Compound, Space group, Functional, Shear elastic modulus [GPa], Young's modulus (Y) [GPa]
tetragonal Au7Li, I4/mmm, r2SCAN, 28, 78